First-principles data

a-SiO2 (4.1 OH/nm²), band of the wag of SiH2 bonded to I and O (one mode per cell) at the reacting site after the step O-H* + SiH2I2 → O-SiH2I* + HI, cell area 1.5 nm²
functional: rev-vdW-DF2
remark: not checked against measurements; one small patch, and a learned potential made the glass; the product may have lower forms
infrared intensity (per cell, field normal to the surface): 1.4 km/mol

(2×1) Si(001) with H termination everywhere else, band of the antisymmetric deformation of SiH3 bonded to Ge (2 modes per cell) at the reacting site after the step SiH3Cl(g) → SiH3* + Cl* (at the two atoms of one dimer (bare Ge and bare Ge)), cell area 2.4 nm²
functional: GGA-PBEsol
remark: not checked against measurements; the product may have lower forms
infrared intensity (per cell, field normal to the surface): 1.6 km/mol